We ran PET-MAD-S 1.6 (machine-learned potential) on Ag_Nb (site 3 of 3) in 4H-niobium diselenide [P-6m2, hexagonal] (1 of 12 replaced) (remark: doubtful: it includes the strain energy of another functional's geometry) and found that its substitution energy is 3.94 eV.
We ran optB88-vdW on Re_Si in monoclinic lutetium pyrosilicate (Lu2Si2O7) [C2/m, monoclinic] (1 of 6 replaced) (remark: doubtful: it includes the strain energy of another functional's geometry) and found that its substitution energy is 7.45 eV.
When Bi_Nb in trigonal NbSi4C5 [P3m1, trigonal] (1 of 7 replaced) is calculated with MACE-MPA-0 (machine-learned potential), the substitution energy is 3.17 eV.
We ran PBEsol on Hf_Nb in tetragonal NbRuCu [I4mm, tetragonal] (1 of 9 replaced) and found that its substitution energy is -0.73 eV.
We ran PET-OMAD-S (machine-learned potential) on Al_Ga (4-fold site) in orthorhombic YRh2Ga2 [Cmme, orthorhombic] (1 of 12 replaced) and found that its substitution energy is -0.24 eV.
When La substituting for Ca in Ca2NbNi3As4 [C222] (1 in 6) is calculated with PET-OMat-S (machine-learned potential), the substitution energy is -0.82 eV.
We ran MACE-MPA-0 (machine-learned potential) on Sr_Ca in tetragonal Ca2LaAgF8 [I4/mmm, tetragonal] (1 of 4 replaced) and found that its substitution energy is -0.10 eV.
We ran r²SCAN+D3(BJ) on Sb_Se (site 2 of 4) in triclinic In5Ga3Se4S4 [P1, triclinic] (1 of 8 replaced) (remark: doubtful: it includes the strain energy of another functional's geometry) and found that its substitution energy is 2.13 eV.
When In substituting for Fe in Ba3CaFe2O9 [P-3m1] (1 in 4) is calculated with r²SCAN+rVV10, the substitution energy is 2.08 eV.
We ran r2SCAN on As_Sb (next to 2 Ga and 2 In) in monoclinic InGa4P2Sb3 [Cm, monoclinic] (1 of 9 replaced) and found that its substitution energy is -0.49 eV.
We ran r2SCAN on Cd substituting for V in VPd3 [Pm-3m] (1 in 8) and found that its substitution energy is -0.39 eV.
When Ba_La in orthorhombic LaRu2AlO6 [Pmn2_1, orthorhombic] (1 of 4 replaced) is calculated with HSE06, the substitution energy is 3.27 eV.
We ran PET-MAD-S 1.6 (machine-learned potential) on Zn_Ga in cubic Ir7Ga [Fm-3m, cubic] (1 of 4 replaced) and found that its substitution energy is 0.34 eV.
When Bi_Te in triclinic Sn3S3Se2Te [P1, triclinic] (1 of 4 replaced) is calculated with rVV10, the substitution energy is -0.05 eV.
When P_S (site 1 of 2) in triclinic Cd2SSe [P-1, triclinic] (1 of 9 replaced) is calculated with SevenNet-0 (machine-learned potential) (remark: doubtful), the substitution energy is 1.29 eV.
When Ga substituting for Si in ZrPdSi [Pnma] (1 in 8) is calculated with HSE06, the substitution energy is 0.92 eV.